PbSi2CGe2 in Imm2 by DFT (PBE) -> energy of formation 0.45 eV/atom
Cu₄Ni₃ in I4/mmm by MACE-MPA-0 (machine-learned potential) -> energy of formation 0.01 eV/atom
silicon pyrophosphate (SiP₂O₇) in P2₁/c by revPBE (remark: doubtful: it includes the strain energy of another functional's geometry) -> energy of formation -1.91 eV/atom
Ga₂LaO₆Y in P3̄m1 by DFT (r2SCAN) (remark: doubtful: it includes the strain energy of another functional's geometry) -> energy of formation -2.93 eV/atom
Ge₃SSe₃Sn in Pm by DFT-LDA (remark: doubtful: it includes the strain energy of another functional's geometry) -> energy of formation -0.28 eV/atom
Ga₃In₅ in Pmmm by PET-MAD-S 1.6 (machine-learned potential) -> energy of formation 0.09 eV/atom
nickel chloride (NiCl₂) in P3̄m1 by vdW-DF-cx -> energy of formation -0.85 eV/atom; vs expt.: NiCl2 (trigonal, R-3m): formation enthalpy -305 kJ/mol (298 K)
KLaO₆Ti₂ in P4/mmm by DFT (r2SCAN) -> energy of formation -3.35 eV/atom
AsN₄Sc₂Ta in P6̄m2 by DFT (PBEsol) (remark: doubtful: it includes the strain energy of another functional's geometry) -> energy of formation -1.40 eV/atom
N₃Nb₂Ta in P3̄m1 by DFT-LDA (remark: doubtful: it includes the strain energy of another functional's geometry) -> energy of formation -1.56 eV/atom
ZrSiO4 in P21/c by DFT (PBEsol) -> energy of formation -3.03 eV/atom; vs expt.: ZrSiO4 (phase not stated): formation enthalpy -3.4959 eV/atom (298 K)
TaWSe4 in P-3m1 by PBE+D3(BJ) -> energy of formation -0.67 eV/atom
BaLi₄N₂ in I4₁/amd by DFT (PBE) -> energy of formation -0.41 eV/atom
Hg₃Se₂Te₃Zn₂ in R3m by PET-OMAD-S (machine-learned potential) -> energy of formation -0.26 eV/atom
AuGaS₂ in R3̄m by PET-OMat-S (machine-learned potential) -> energy of formation -0.40 eV/atom
Ga₄S₂SeTe in P3m1 by r²SCAN+D3(BJ) (remark: doubtful: it includes the strain energy of another functional's geometry) -> energy of formation -0.62 eV/atom